{"formula": "Sc-Hf-Zr-Fe compound Sc4Hf3ZrFe16", "sg": "R3m", "case": "(10-11) facet", "xc": "r²SCAN", "surface energy [J/m²]": 2.35}
{"formula": "Zn2SnSiP4 (114)", "sg": "I-4", "xc": "r²SCAN", "surface energy [J/m²]": 0.99}
{"formula": "SnTe", "sg": "P63/mmc", "case": "(10-14) surface", "xc": "r2SCAN+rVV10", "surface energy [J/m²]": 0.35}
{"formula": "rubidium tantalum carbide (RbTa9C9)", "sg": "P4/mmm", "case": "(001) facet", "xc": "r²SCAN", "surface energy [J/m²]": 0.58}